Simulation summary

formula  symmetry  functional  EFG asymmetry parameter η at Ti  quadrupolar coupling constant CQ for ⁴⁹Ti [MHz]
1T-LiS2Ti  #164  r2SCAN+rVV10  0.00  13.67